Calculated properties

| formula | system | method | remark | energy of the heaped or upright form less the flat-lying form [eV] |
|---|---|---|---|---|
| Sn6 cluster on Ta(110) | unreacted with the surface | r²SCAN+rVV10 | this method missed its lab check | 1.19 |